Simulation summary

- WMn<sub>2</sub>P<sub>12</sub> (space group C2/c, monoclinic): r²SCAN bandgap pressure coefficient α<sub>P</sub> 1.6 meV/GPa, calculated ∂E<sub>g</sub>/∂(ln V) -0.24 eV, calculated derivative of the smallest direct gap with respect to ln V -0.72 eV, hydrostatic bulk modulus 155 GPa
- LiC2O2 (space group C2/m): r²SCAN bandgap pressure coefficient α<sub>P</sub> -25.9 meV/GPa, calculated ∂E<sub>g</sub>/∂(ln V) 0.91 eV, calculated derivative of the smallest direct gap with respect to ln V 0.35 eV, hydrostatic bulk modulus 35.2 GPa